Computed values

1. N_O point defect close to the interface of amorphous Al2O3 on amorphous InGa3Zn2O8, at a depth of 0.2 Å in amorphous InGa3Zn2O8 from interface 1, with 1 Al, 1 Ga and 1 Zn nearest neighbors: HSE06 (remark: one site in one model; a metastable level; the glass itself may hold the carrier; includes a wider rearrangement of the stack; not converged with the cell's size; this method missed its lab check) (+2/+1) charge transition level above the VBM of amorphous InGa3Zn2O8 2.43 eV, energy from the +2/+1 transition level up to the amorphous InGa3Zn2O8 CBM 0.43 eV, (+2/+1) charge transition level above the VBM of amorphous Al2O3 2.17 eV, energy from the +2/+1 transition level up to the amorphous Al2O3 CBM 3.27 eV
2. N_O point defect close to the interface of amorphous HfO2 on amorphous InGa3Zn2O8, d = 6.4 Å from interface 1 into a-InGa3Zn2O8, first shell 2 Ga / 1 In: r2SCAN (remark: one site in one model; the glass itself may hold the carrier; the same calculation in HSE06 missed its lab check) (+1/0) charge transition level above the VBM of amorphous InGa3Zn2O8 0.55 eV, (0/-1) charge transition level above the VBM of amorphous InGa3Zn2O8 0.98 eV